| Compound | Symmetry | Theory | Result |
|---|---|---|---|
| Ag1 Au1 S8 V4 | #8 | PET-MAD-S 1.6 (machine-learned potential) | Voigt–Reuss–Hill shear modulus 28.03 GPa; Young's modulus (Voigt–Reuss–Hill average) 74.05 GPa; maximum zone-centre phonon frequency ω_max of the modelled cell 482.2 cm⁻¹; formation energy referenced to the Imm2 phases of V2AuS4 and V2AgS4 -2.308 meV/atom; νH 0.321; polycrystalline longitudinal sound velocity 4.746 km s⁻¹ |
| Cs1 Mo3 Te3 | #176 | GGA-PBEsol | Voigt–Reuss–Hill shear modulus 15.51 GPa; Young's modulus (Voigt–Reuss–Hill average) 39.09 GPa; elastic stiffness constant C11 29.63 GPa; elastic stiffness constant C12 14.26 GPa; elastic stiffness constant C13 10.20 GPa; elastic stiffness constant C33 169.9 GPa |
| ordered In0.8Ga0.2As | #82 | GGA-PBEsol | Voigt–Reuss–Hill shear modulus 28.80 GPa; Young's modulus (Voigt–Reuss–Hill average) 74.15 GPa; elastic stiffness constant C11 90.19 GPa; elastic stiffness constant C12 38.53 GPa; elastic stiffness constant C13 45.35 GPa; elastic stiffness constant C33 83.66 GPa |
| Ag1 Au5 O4 | #12 | MACE-MPA-0 (machine-learned potential) | Voigt–Reuss–Hill shear modulus 14.96 GPa; Young's modulus (Voigt–Reuss–Hill average) 41.11 GPa; maximum zone-centre phonon frequency ω_max of the modelled cell 474.5 cm⁻¹; formation energy referenced to the R-3m phases of Ag3O2 and Au3O2 -9.167 meV/atom; νH 0.374; polycrystalline longitudinal sound velocity 2.595 km s⁻¹ |
| Hf1 Mn2 Nb1 | #225 | SevenNet-0 (machine-learned potential) | Voigt–Reuss–Hill shear modulus 17.19 GPa; Young's modulus (Voigt–Reuss–Hill average) 50.05 GPa; elastic stiffness constant C11 289.3 GPa; elastic stiffness constant C12 140.3 GPa; elastic stiffness constant C44 2.05 GPa; νH 0.456 |
| Zr3Ti2Ir3 | P63/mcm | MACE-MPA-0 (machine-learned potential) | Voigt–Reuss–Hill shear modulus 49.52 GPa; Young's modulus (Voigt–Reuss–Hill average) 133.3 GPa; elastic stiffness constant C11 212.5 GPa; elastic stiffness constant C12 130.7 GPa; elastic stiffness constant C13 93.11 GPa; elastic stiffness constant C33 238.3 GPa |
| Al2 In1 Po4 Tl1 | #97 | GGA-PBEsol | Voigt–Reuss–Hill shear modulus 16.26 GPa; Young's modulus (Voigt–Reuss–Hill average) 40.71 GPa; maximum zone-centre phonon frequency ω_max of the modelled cell 291.8 cm⁻¹; νH 0.252; polycrystalline longitudinal sound velocity 2.465 km s⁻¹; vt (polycrystal) 1.420 km s⁻¹ |
| Hg1 Ir2 La2 Rh1 | #12 | PET-MAD-S 1.6 (machine-learned potential) | Voigt–Reuss–Hill shear modulus 37.82 GPa; Young's modulus (Voigt–Reuss–Hill average) 103.3 GPa; maximum zone-centre phonon frequency ω_max of the modelled cell 215.6 cm⁻¹; formation energy referenced to the R-3m phases of La2Rh3Hg and La2Ir3Hg 0.035 meV/atom; νH 0.365; polycrystalline longitudinal sound velocity 3.667 km s⁻¹ |
| As1 N1 O1 | #9 | r2SCAN meta-GGA | Voigt–Reuss–Hill shear modulus 28.38 GPa; Young's modulus (Voigt–Reuss–Hill average) 70.34 GPa; νH 0.239; polycrystalline longitudinal sound velocity 4.619 km s⁻¹; vt (polycrystal) 2.704 km s⁻¹; elastic Debye temperature θD 362.2 K |
| ordered Zn0.125Cd0.875S0.25Se0.5Te0.25 | #44 | Stillinger-Weber (force field) | Voigt–Reuss–Hill shear modulus 29.17 GPa; Young's modulus (Voigt–Reuss–Hill average) 74.28 GPa; maximum zone-centre phonon frequency ω_max of the modelled cell 377.1 cm⁻¹; formation energy referenced to the Amm2 phases of Cd4SSe2Te and Zn4SSe2Te 22.08 meV/atom; νH 0.273; polycrystalline longitudinal sound velocity 4.094 km s⁻¹ |
| Al2 As3 Cd3 Ga1 Se3 | #8 | PET-OMat-S (machine-learned potential) | Voigt–Reuss–Hill shear modulus 25.56 GPa; Young's modulus (Voigt–Reuss–Hill average) 65.92 GPa; maximum zone-centre phonon frequency ω_max of the modelled cell 326.9 cm⁻¹; formation energy referenced to the R3m phases of CdAlAsSe and CdGaAsSe 0.632 meV/atom; νH 0.289; polycrystalline longitudinal sound velocity 4.221 km s⁻¹ |
| C3 Hf2 V1 | #139 | SevenNet-0 (machine-learned potential) | Voigt–Reuss–Hill shear modulus 120.2 GPa; Young's modulus (Voigt–Reuss–Hill average) 313.4 GPa; elastic stiffness constant C11 403.7 GPa; elastic stiffness constant C12 215.5 GPa; elastic stiffness constant C13 154.7 GPa; elastic stiffness constant C33 537.6 GPa |